With phonons at Γ and the response to a field (r²SCAN+rVV10), we obtain for tetragonal Ga$_{4}$SnSb$_{2}$Te [#121] a static dielectric constant used in AMSET of 17.5 and an effective PO phonon energy ħω_PO of 22 meV. With r²SCAN+rVV10, we obtain for Sn4SbTe3 [I4/mmm] a ρ$_{calc}$ of 6.64 g/cm³, an energy above the lowest-energy combination of other phases of 22 meV atom⁻¹, an E$_{coh}$ of 3.22 eV/atom and a DOS(E$_{F}$) of 0.41 per eV per atom.